Computed values

the reactant complex of the gas-phase abstraction Sc(Me-amd)Cp2 + H → Sc(CH3NC(CH3)NCH2)Cp2 + H2, doublet; Me-amd: N,N'-dimethylacetamidinate by PBE0-D3(BJ)//ωB97X-D3(BJ) (remark: not checked against measurements) → enthalpy change from the free reactants at 298 K -0.1 kJ mol⁻¹
intermediate of the gas-phase ligand exchange Ru(EtCp)(dmpd) + AlCl3 → Ru(dmpd)Cl + Al(EtCp)Cl2, singlet, with both the old and the new bonds; dmpd: 2,4-dimethylpentadienyl by r2SCAN-D4//ωB97X-D3(BJ) (remark: not checked against measurements) → enthalpy change from the free reactants at 298 K -5.6 kJ mol⁻¹
intermediate of the gas-phase reaction Ti(N(CH3)2)4 + Si(NH2)4 → Ti(N(CH3)2)3(NH2) + Si(NH2)3(N(CH3)2), singlet, with both the old and the new bonds; second reactant: a molecular model of an amino group; surface modeled: silicon nitride by ωB97M-V//ωB97X-D3(BJ) (remark: not checked against measurements) → enthalpy change from the free reactants at 298 K -13.5 kJ mol⁻¹
reactant complex of the gas-phase protolysis NbH3Cp2 + HI → NbH2Cp2I + H2, total electron spin 0 by r2SCAN-D4//ωB97X-D3(BJ) (remark: not checked against measurements) → enthalpy change from the free reactants at 298 K -31.0 kJ mol⁻¹
intermediate of the gas-phase ligand exchange MoO2(acac)2 + SiH3N(CH3)2 → MoO2(N(CH3)2)(acac) + SiH3OC(CH3)(CHC(CH3)(O)), singlet, with both the old and the new bonds; acac: acetylacetonate by r2SCAN-D4//ωB97X-D3(BJ) (ωB97X-V for some structures) (remark: not checked against measurements) → enthalpy change from the free reactants at 298 K -2.0 kJ mol⁻¹
gas-phase adduct of TiBr₄ with CH₃CH₂OH preceding protonolysis to Ti(CH₃CH₂O)Br₃ and HBr, total electron spin 0 by PBE0-D3(BJ)//ωB97X-D3(BJ) (remark: not checked against measurements) → enthalpy change from the free reactants at 298 K -47.2 kJ mol⁻¹
product complex of the gas-phase protolysis Rh(EtCp)(CO)2 + HBr → RhBr(CO)2 + EtCpH, singlet; EtCpH: 1-ethylcyclopentadiene by PBE0-D3(BJ)//ωB97X-D3(BJ) (remark: not checked against measurements) → enthalpy change from the free reactants at 298 K -45.1 kJ mol⁻¹
reactant-side complex along the gas-phase abstraction path from RuCl₂(CO)₃ + SiCl₃ to RuCl(CO)₃ + SiCl₄, spin multiplicity 2 by ωB97M-V//ωB97X-D3(BJ) (remark: not checked against measurements) → enthalpy change from the free reactants at 298 K -156.7 kJ mol⁻¹
the reactant complex of the gas-phase protolysis Al(C2H5)2I + HI → Al(C2H5)I2 + C2H6, singlet by ωB97M-V//ωB97X-D3(BJ) (remark: not checked against measurements) → enthalpy change from the free reactants at 298 K -25.6 kJ mol⁻¹
reactant complex of the gas-phase ligand exchange NiCl2 + Si(CH3)3(N(CH3)2) → Ni(N(CH3)2)Cl + SiCl(CH3)3, triplet spin state by ωB97M-V//ωB97X-D3(BJ) (remark: not checked against measurements) → enthalpy change from the free reactants at 298 K -135.1 kJ mol⁻¹
reactant complex (RC) for the ligand-exchange reaction MoBr₄ + SiCl₄ → MoBr₃Cl + SiBrCl₃ in the gas phase, triplet spin state by r2SCAN-D4//ωB97X-D3(BJ) (remark: not checked against measurements) → enthalpy change from the free reactants at 298 K -6.5 kJ mol⁻¹
product complex (PC) for the ligand exchange Ru(CH₃)Cl₃(g) + Al(CH₃)₃(g) → Ru(CH₃)₂Cl₂(g) + Al(CH₃)₂Cl(g), total electron spin 0 by ωB97M-V//ωB97X-D3(BJ) (remark: not checked against measurements; a ground state's spin is unsure) → enthalpy change from the free reactants at 298 K -210.3 kJ mol⁻¹
product complex of the gas-phase protolysis MoO2(acac)2 + HI → MoO2(acac)I + Hacac, singlet; Hacac: acetylacetone (enol), acac: acetylacetonate by PBE0-D3(BJ)//ωB97X-D3(BJ) (remark: not checked against measurements) → enthalpy change from the free reactants at 298 K -53.8 kJ mol⁻¹
ligand-exchange intermediate for MoOF₄(g) + Al(C₂H₅)₃(g) → MoO(C₂H₅)F₃(g) + Al(C₂H₅)₂F(g), 2S+1 = 1, both reactant-side and product-side bonds present by PBE0-D3(BJ)//ωB97X-D3(BJ) (ωB97X-V for some structures) (remark: not checked against measurements) → enthalpy change from the free reactants at 298 K -65.2 kJ mol⁻¹
the reactant complex of the gas-phase protolysis NiCl2 + H2O2 → Ni(OOH)Cl + HCl, triplet by r2SCAN-D4//ωB97X-D3(BJ) (remark: not checked against measurements) → enthalpy change from the free reactants at 298 K -80.0 kJ mol⁻¹
the reactant complex of the gas-phase oxidative addition RhCl(CO)2 + H2S → RhH(SH)Cl(CO)2, singlet by ωB97M-V//ωB97X-D3(BJ) (remark: not checked against measurements) → enthalpy change from the free reactants at 298 K -109.2 kJ mol⁻¹